Computed values

We ran DD-r²SCANH with spin-orbit coupling on GaO(OH) in R3m and found that its DD-r2SCANH minimum direct gap minus fundamental gap is 0.14 eV. We ran r²SCAN+rVV10 on Zn(IO3)2 in P21 and found that its orientation-averaged dn/dp is 36.93 10⁻³ per GPa, its stress-optical constant C_max is 34.61 per TPa, its largest longitudinal-mode acousto-optic figure of merit is 87.20 10⁻¹⁵ s³/kg and its Brillouin figure (n⁷p²/ρv)_max is 1117.7 10⁻⁹ m² s/kg. When NpO3 in R-3c is calculated with r²SCAN, the V/N is 17 A^3/atom. When Cs2Pd3PtSe6 in R-3m is calculated with r²SCAN+rVV10, the E_form is -0.7 eV per atom.